DFT results

We ran ωB97M-V//r2SCAN+rVV10 on the etch step (*Si)2(*SiH)Si(OH) + HF(g) + H2O(g) → (*Si)2(*SiH)SiF + H2O(g) + H2O(g) (HF replacing OH, with H2O as the proton's relay) on Si(100)-(2×1) bearing one H and one OH per dimer, with the OH groups lined up along one side of the row (simulation cell with a 1.18 nm² cross-section parallel to the surface) (remark: not checked against measurements) and found that its E<sub>ads</sub> of both molecules together before reaction (negative if bound) is -1.37 eV, its net reaction energy including product desorption, relative to the separated reactants is -0.33 eV, its energy change from the separated reactants to the products as adsorbed, desorption not included is -1.13 eV and its total desorption energy of both volatile products is 0.80 eV.
When the etch step (*O)2SiF2 + H2O(g) + H2O(g) → (*O)SiF2(OH) + *OH + H2O(g) (H2O breaking the Si-O back bond, with a second H2O as the proton's relay) on α-quartz SiO<sub>2</sub>(0001) with a geminal silanol density of 9.7 nm⁻² (computational cell spanning 1.44 nm² in the surface plane) is calculated with HSE06-D3(BJ)//r2SCAN+rVV10 with a CCSD(T) cluster correction (remark: not checked against measurements), the energy of co-adsorption of both molecules prior to reaction (exothermic negative) is -1.15 eV, the energy of the separated products relative to the separated reactants is 0.12 eV and the energy of reaction from infinitely separated reactants to surface-bound products prior to desorption is -0.44 eV.